Computed values

With DFT-r2SCAN, we obtain for an indium dopant on a magnesium site in monoclinic MgZn2S2Se (Cm, no. 8) (1 out of 6) (remark: doubtful: the moment doesn't fit the electron count, so bands are partly filled on this k-mesh) a M_tot per cell of 0.889 Bohr magnetons and a maximum spin magnetic moment on a single atom of 0.223 Bohr magnetons. With DFT-PBEsol, we obtain for a bismuth dopant on a tellurium site (site 3 of 8) in trigonal W2MoVTe8 (P3m1, no. 156) (1 out of 24) a M_tot per cell of 3.947 Bohr magnetons and a maximum spin magnetic moment on a single atom of 1.555 Bohr magnetons. With HSEsol, we obtain for a neutral La vacancy in SrLaCoH6 (F-43m) (36-atom cell) (remark: doubtful) a M_tot per cell of 5 Bohr magnetons. Calculations on a bromine dopant on a tellurium site (site 2 of 6) in trigonal Be3CdZn2Te6 (P3m1, no. 156) (1 out of 24) with WC (remark: doubtful) yield a M_tot per cell of 0.484 Bohr magnetons and a maximum spin magnetic moment on a single atom of 0.026 Bohr magnetons. With PBE0, we obtain for a selenium dopant on an iodine site in rhombohedral FrIBrCl (R3m, no. 160) (1 out of 8) a M_tot per cell of 1 Bohr magnetons and a maximum spin magnetic moment on a single atom of 0.500 Bohr magnetons. With DFT-PBEsol, we obtain for a zinc dopant on an indium site in tetragonal In2BP3 (I-4m2, no. 119) (1 out of 10) (remark: doubtful: the moment doesn't fit the electron count, so bands are partly filled on this k-mesh) a M_tot per cell of 0.594 Bohr magnetons and a maximum spin magnetic moment on a single atom of 0.023 Bohr magnetons. With DFT (LDA), we obtain for a platinum dopant on a zinc site in zinc silicate phase II (1 out of 8) a M_tot per cell of 2 Bohr magnetons and a maximum spin magnetic moment on a single atom of 1.282 Bohr magnetons. Calculations on a tin dopant on an aluminum site in tetragonal MnFe2Al (I4/mmm, no. 139) (1 out of 8) with optPBE-vdW (remark: doubtful: the moment doesn't fit the electron count, so bands are partly filled on this k-mesh) yield a M_tot per cell of 0.577 Bohr magnetons and a maximum spin magnetic moment on a single atom of 2.300 Bohr magnetons. Calculations on a neutral tellurium antisite on the cadmium site (next to 2 Se and 2 Te) in orthorhombic ordered Cd0.6Zn0.4Se0.8Te0.2 (Imm2, no. 44) (supercell of 30 atoms) with DFT-PBEsol (remark: doubtful: it relaxed to a cell whose proportions differ from the given one's by over 8%) yield a M_tot per cell of 0.556 Bohr magnetons and a maximum spin magnetic moment on a single atom of 0.177 Bohr magnetons. Calculations on a neutral aluminum vacancy defect (site 2 of 3) in trigonal In2GaAl3P6 (P3m1, no. 156) (supercell of 36 atoms) with PBEsol+D3(BJ) (remark: doubtful) yield a M_tot per cell of 0.989 Bohr magnetons. Calculations on a selenium dopant on a bromine site in orthorhombic beryllium bromide (Ibam, no. 72) (x_Se = 25%) with rev-vdW-DF2 yield a M_tot per cell of 1 Bohr magnetons and a maximum spin magnetic moment on a single atom of 0.453 Bohr magnetons. Calculations on a zinc dopant on a copper site in delafossite cuprous ferrite (x_Zn = 25%) with DFT-PBEsol (remark: doubtful: the cells may be in different spin or electronic states, so their differences needn't come from the stated change) yield a M_tot per cell of 14.63 Bohr magnetons and a maximum spin magnetic moment on a single atom of 3.485 Bohr magnetons.